Calculated properties

a mean-field microkinetic model on r2SCAN+rVV10//rev-vdW-DF2 (worse than guessing on published processes) run on thermal Ru ALD on Ru(10-11) using (ethylbenzene)(1,3-butadiene)Ru(0) and N2H4, doses: 10 Pa for 2 s then 100 Pa for 10 s, with 5 s purges, PhEt: ethylbenzene (remark: this model missed its lab check; the precursor already loosens a ligand as it lands; the model has no sink for the precursor's carbon, so any that stays limits growth; no growth of Ru; that may be false, as this functional puts deposition too far uphill) finished: net Ru growth per cycle (400 °C) = 0.10 atoms/nm²